compound	method	remark	log10 of the high-pressure-limit unimolecular rate constant k∞ in s⁻¹ at 200 °C	log10 of the high-pressure-limit unimolecular rate constant k∞ in s⁻¹ at 300 °C
gas-phase reaction Y(NMe2)3 → YH(NMe2)2 + MeN=CH2	transition-state theory on r²SCAN-D4//PBE0-D3(BJ)	not checked against measurements; the saddle lies below the separated products	-2.0	1.7